Calculated properties

| crystal | symmetry | functional | remark | ΔE$_{f}$ [eV atom⁻¹] |
|---|---|---|---|---|
| Pb$_{3}$Ge$_{2}$Si | P3m1 | OFR2 | doubtful: it includes the strain energy of another functional's geometry | 0.30 |
| Sn$_{2}$Zn | Fm-3m | optB88-vdW | - | 0.07 |
| AuRu$_{2}$Hf$_{3}$ | P4/mmm | r2SCAN | - | -0.71 |
| CsSnS3 | P-1 | r2SCAN | - | -0.88 |